DFT results

[LAK] SnPbGe₂Si₂ (P1̄) (remark: doubtful: it includes the strain energy of another functional's geometry): excess enthalpy over a mechanical mixture of C2/m SnGeSi and C2/m PbGeSi = 8.709 meV/atom
[LAK] Sn3PbGe4Si4 (P1) (remark: doubtful: it includes the strain energy of another functional's geometry): excess enthalpy over a mechanical mixture of C2/m SnGeSi and C2/m PbGeSi = 5.930 meV/atom